{"formula": "tetragonal Co2AcSi2", "sg": "P4/nmm", "xc": "r2SCAN meta-GGA", "rigidity modulus [GPa]": 39, "E-modulus [GPa]": 101}
{"formula": "monoclinic TiMnCa2O6", "sg": "P2_1/c", "xc": "r2SCAN meta-GGA", "heat of formation [eV atom⁻¹]": -3.05}
{"formula": "half-Heusler ScPtSb", "sg": "F-43m", "case": "(110) surface", "xc": "r2SCAN meta-GGA", "ionisation potential from a semi-local functional [eV]": 4.06, "EA (semi-local DFT) [eV]": 3.31}
{"formula": "triclinic Cd(NH3)4C2O4", "sg": "P-1", "xc": "r2SCAN+rVV10", "ρ_calc [g/cm3]": 2.21, "energy relative to competing phases [meV per atom]": 33, "cohesive energy of the solid [eV atom⁻¹]": 3.95}